pristine (110) facet of Mo, ordered monolayer of the alkyne C8H6 (R-C≡CH → RCC* + ½ H2, R = phenyl), surface density 4.77 molecules per nm², 2 in each cell
functional: r2SCAN+rVV10 on rev-vdW-DF2 geometries
remark: this kind of calculation missed its lab check; such changes were mostly too negative
change in work function on coating: -0.76 eV

gas-phase reaction ScI → Sc + I
functional: ωB97M(2)//PBE0-D3(BJ)
remark: not checked against measurements; a ground state's spin is unsure
bond dissociation enthalpy at 298 K: 277.6 kJ/mol

tungstenite (tungsten disulfide) (space group P6_3/mmc), S-site Br, growth conditions chosen to minimise the dopant's formation energy, chemical potentials of -1.08 eV (Br) and -1.37 eV (S) referenced to the elements
functional: r2SCAN+rVV10 with HSE06 band edges
remark: not checked against measurements
formation energy with Fermi level at valence band top (charge +1): 0.85 eV
formation energy with Fermi level at valence band top (charge 0): 2.00 eV
formation energy with Fermi level in mid gap: 1.64 eV

amorphous In-Zn oxide (In:Zn = 5:1), O atom (neighbours Zn at 2.03 Å (which has 4 O), In at 2.15 Å (5 O), In at 2.28 Å (5 O), In at 2.32 Å (5 O); 2.6 Å from the defect) at an O vacancy (charge +2; the missing O was bonded to 4 In and 1 Zn; nearest metals Zn at 2.2 Å, In at 2.5 Å, In at 2.6 Å, In at 2.7 Å and In at 2.8 Å)
functional: LAK ΔSCF on r2SCAN geometries
remark: not checked against measurements; a learned potential made the glass; without the cell's charged background, about 0.2 eV higher per unit of positive charge
core-level O 1s binding-energy shift (relative to its element's mean in the defect-free film): 0.36 eV

the reaction Ru(cyclo[CCHCHCHCH])(Cp)* → Ru(Cp)* + cyclo[CCHCHCHCH]* on Ru(0001)
functional: harmonic transition-state theory on r2SCAN+rVV10//rev-vdW-DF2
remark: the same calculation in rev-vdW-DF2 missed its lab check on barriers
log10 of the forward rate constant in s⁻¹ (200 °C): 4.5
log10 of the forward rate constant in s⁻¹ (300 °C): 6.0
log10 of the forward rate constant in s⁻¹ (400 °C): 7.1
log10 of the backward rate constant in s⁻¹ (300 °C, per site at unit coverages): 8.7

aqueous deprotonation reaction [Cu(C2H8N2)(H2O)]⁺ → [Cu(C2H8N2)(OH)] + H⁺, ligand, in any protonation state: ethylenediamine
functional: LC-ωPBE-D3(BJ)/SMD//B3LYP-D4 with no outer waters and a literature proton hydration energy
remark: the same calculation in ωB97M-V/SMD missed its lab check; the method's mean absolute error on like measurements is 4.1 log units
pKa at 25 °C: 13.2

diamond cubic silicon (space group Fd-3m), complex formed by a substitutional As dopant and a vacancy, most favourable atomic arrangement for each defect charge
functional: HSE06
remark: the spin is unsure
change in formation energy at a hydrostatic volume change of -1.5% (charge -1, Fermi level at the valence band top): -220 meV
change in formation energy at a hydrostatic volume change of +1.5% (charge -1, Fermi level at the valence band top): 194 meV
change in formation energy at +2% biaxial strain in the (001) plane in the most favourable orientation (charge -1, Fermi level at the valence band top): -60 meV
change in formation energy at +1% strain under uniaxial stress along [110] in the most favourable orientation (charge -1, Fermi level at the valence band top): -37 meV

La_Zr in the TiN(001)/m-ZrO2(010)/TiN(001) stack with 5.5 excess O per nm², 7-fold O-coordinated site in m-ZrO2, 10.8 Å from the electrode's outermost plane at interface 1, 9.2×10¹³ cm⁻²
functional: LAK
remark: one site in one model
charge state at the electrode's Fermi level: -1 e
number of Bader electrons that the electrode gains from the defect: -0.33
Bader charge of the La atom: 2.17 e

SiHOH adspecies on the Si termination of tetragonal WSi2(112)
functional: r2SCAN+rVV10//rev-vdW-DF2
remark: the same calculation in rev-vdW-DF2 missed its lab check
formation energy (against H2O(g), SiH4(g) and H2(g)): -1.55 eV

an O vacancy in amorphous Ga-Zn oxide (Ga:Zn = 1:2), 156-atom sample no. 1
functional: r²SCAN
remark: a learned potential made the glass; not checked against measurements
mean energy over all O sites, relative to the most stable form found (charge +2, each only locally relaxed): 1.73 eV
standard deviation of the energy over all O sites (charge +2, each only locally relaxed): 0.84 eV

Ru2Al3 (space group I4/mmm), interstitial Cl atom
functional: RPBE + defect scattering theory
remark: not checked against measurements
residual resistivity in the dilute limit (averaged over directions): 57.5 μΩ cm per at.%

scission of AlCl3I* into AlCl2I* and Cl* on γ-TiAl(110) terminated by Al
functional: harmonic transition-state theory on r2SCAN+rVV10//rev-vdW-DF2
remark: the same calculation in rev-vdW-DF2 missed its lab check on barriers; only an estimate, as no saddle converged; the slab's lower magnetic state isn't used
log10 of the forward rate constant in s⁻¹ (200 °C): 5.2
log10 of the forward rate constant in s⁻¹ (300 °C): 6.4
log10 of the forward rate constant in s⁻¹ (400 °C): 7.3
log10 of the backward rate constant in s⁻¹ (300 °C, per site at unit coverages): 1.7

gas-phase dissociative electron attachment e⁻ + GaMeEt → GaMe + C2H5⁻
functional: B2GP-PLYP-D3(BJ)//ωB97X-D3(BJ)
remark: not checked against measurements
thermochemical threshold energy at 0 K: 1.54 eV

isolated neutral Br–Ir diatomic system, putative electronic ground state
functional: scalar-relativistic r2SCAN
energy of the next electron configuration found above the lowest (0.35 Å apart): 0.36 eV
energy of the next electron configuration found above the lowest (1 Å apart): 0.43 eV
energy of the next electron configuration found above the lowest (1.1 Å apart): 0.92 eV
energy of the next electron configuration found above the lowest (1.2 Å apart): 0.93 eV
energy of the next electron configuration found above the lowest (1.3 Å apart): 0.94 eV
energy of the next electron configuration found above the lowest (1.4 Å apart): 0.97 eV

amorphous In-Ga-Zn oxide (In:Ga:Zn = 5:1:6), Zn atom (neighbours O at 1.93, 1.96, 2.16 and 2.30 Å; H at 1.65 Å; nearest metal Zn at 2.95 Å; 1.65 Å from the defect) at an O vacancy holding two H (charge +2; as one H on metal and a hydroxyl; the missing O was bonded to 1 In and 3 Zn; nearest metals Zn at 1.8 Å, In at 2.0 Å, Zn at 2.4 Å, Zn at 2.4 Å and In at 3.6 Å)
functional: HSE06 ΔSCF on r2SCAN geometries
remark: not checked against measurements; a learned potential made the glass; includes a lasting rearrangement of the glass; without the cell's charged background, about 0.2 eV higher per unit of positive charge
core-level Zn 2p binding-energy shift (relative to its element's mean in the defect-free film): 0.10 eV

Os2Al3 (space group I4/mmm), Al interstitial
functional: r²SCAN
remark: a host atom left its site as it relaxed
relaxation volume (245-site supercell): 24.5 Å³
distance from the defect atom to the nearest Al atom: 2.26 Å

gallium arsenide (space group F-43m), shifted (110) antiphase boundary, with an in-plane translation away from the ideal structure
functional: r²SCAN
expansion normal to the fault: 0.356 Å

single Co adatom at a triangular-microfacet step edge (B step) on the (111) face of Rh
functional: r2SCAN+rVV10
remark: this method missed its lab check on metal adatoms; the slab's magnetism may be an artefact
adsorption energy at the step's foot, from the free atom (negative if bound): -4.633 eV

Cl substituting for Co at the CoAl(110)/Si-terminated 3C-SiC(111) coincidence interface, most stable site, solute coverage 1 atom per 0.90 nm², 8:11 coincidence cell, 12.4° rotation, SiC strained 3.1% and -3.3%
functional: r²SCAN
remark: an idealized interface, with no sites tried inside the SiC; may not be fully relaxed; the host has moments that may be an artifact; the interface was relaxed in a higher electronic state
shortest Cl-Si distance from the solute: 2.13 Å
shortest Cl-Al distance from the solute: 2.23 Å
shortest Cl-Co distance from the solute: 2.25 Å
shortest Cl-C distance from the solute: 2.82 Å
Bader charge of the Cl solute: -1.10 e
Voronoi volume of the Cl solute: 14.9 Å³

Ca2In (space group Pnma), r2SCAN structure, axes b < a < c
functional: PBEsol
product ρλ of resistivity and mean free path (constant mean free path, along a): 34.7 ×10⁻¹⁶ Ω m²
product ρλ of resistivity and mean free path (constant mean free path, along b): 27.5 ×10⁻¹⁶ Ω m²
product ρλ of resistivity and mean free path (constant mean free path, along c): 61.0 ×10⁻¹⁶ Ω m²
product ρλ of resistivity and mean free path (constant mean free path, from the conductivity's mean over directions): 36.7 ×10⁻¹⁶ Ω m²

Al(C6H15N)Br3 in the solid state (where C6H15N has the SMILES string CCN(CC)CC), molecular crystal, space group Pna21, 4 formula units per primitive cell, an ordered model of a disordered crystal
functional: rev-vdW-DF2
mean Al-Br bond length: 2.314 Å
mean Al-N bond length: 2.011 Å
shortest intermolecular Br-H contact: 2.83 Å
shortest intermolecular C-H contact: 2.88 Å
shortest intermolecular C-C contact: 3.57 Å
shortest intermolecular Al-C contact: 4.36 Å

the gas-phase dissociation MoH(CO)3⁻ → Mo(CO)3 + H⁻
functional: ωB97M-V//ωB97X-D3(BJ)
remark: not checked against measurements; unsure, as CCSD(T) disagrees
dissociation energy at 0 K: 3.87 eV

gas-phase dissociation 4-MeOC6H4NH2⁻ (in loosely held pieces) → C7H7O (SMILES COc1cc[c]cc1) + NH2⁻, parent molecule: 4-methoxyaniline
functional: ωB97M-V//ωB97X-D3(BJ)
remark: not checked against measurements; the ion is at best metastable
dissociation energy at 0 K: 3.22 eV

α-Al2O3 (space group R-3c), Ge on Al's site next to a vacancy of O, charge 0, spin 1/2, about C1 symmetry, nucleus: Ge with 3 O at 1.95 to 2.20 Å, part of the defect and with the most spin
functional: HSE06
remark: the isotropic part lacks core polarization
isotropic ⁷³Ge hyperfine coupling a: -832 MHz
axial ⁷³Ge hyperfine coupling b (A∥ = a + 2b): -5.28 MHz